{"compound": "tetragonal Ta2IrPtCu2Al2", "space_group": "P-4m2", "method": "HISS", "electronic DOS in a window of about ±0.2 eV centered on the Fermi energy [states/eV per atom]": 0.320}
{"compound": "tetragonal Ti3TaIn2", "space_group": "P4/mmm", "system": "at 10 GPa", "method": "HSE", "electronic DOS in a window of about ±0.2 eV centered on the Fermi energy [states/eV per atom]": 0.325}
{"compound": "tetragonal rutile vanadium dioxide", "system": "biaxially strained by +1.5% in the (110) plane, cell otherwise fixed", "method": "GGA-PBEsol", "electronic DOS in a window of about ±0.2 eV centered on the Fermi energy [states/eV per atom]": 0.522, "spin polarization ratio near the Fermi energy [%]": 92.35, "maximum local spin moment [Bohr magnetons]": 0.899, "total energy per atom referenced to zero strain [meV/atom]": 8.508, "half-trace of the in-plane stress tensor (compression negative) [GPa]": 9.037}
{"compound": "tetragonal BaMg4Ga2Pb", "space_group": "P4/mmm", "method": "GGA-PBEsol", "electronic DOS in a window of about ±0.2 eV centered on the Fermi energy [states/eV per atom]": 0.351, "G_H [GPa]": 26.99, "Young's modulus E in the Hill approximation [GPa]": 66.13, "c11 [GPa]": 74.02, "c12 [GPa]": 21.09, "c13 [GPa]": 25.30}
{"compound": "tetragonal SrPd2SnP", "space_group": "I4mm", "method": "AM05", "electronic DOS in a window of about ±0.2 eV centered on the Fermi energy [states/eV per atom]": 0.446}
{"compound": "orthorhombic V3Ru", "space_group": "Immm", "method": "HSEsol+SOC", "electronic DOS in a window of about ±0.2 eV centered on the Fermi energy [states/eV per atom]": 0.455, "average v_F [10⁵ m/s]": 5.423}
{"compound": "hexagonal Zr3RhSi3Ge2", "space_group": "P-62m", "system": "lattice fixed to that of Zr3RhGa3Ge2", "method": "GGA-PBEsol", "electronic DOS in a window of about ±0.2 eV centered on the Fermi energy [states/eV per atom]": 0.616}
{"compound": "hexagonal MoN (molybdenum mononitride)", "space_group": "P63/mmc", "system": "at 4.5 GPa", "method": "GGA-PBEsol", "electronic DOS in a window of about ±0.2 eV centered on the Fermi energy [states/eV per atom]": 0.373}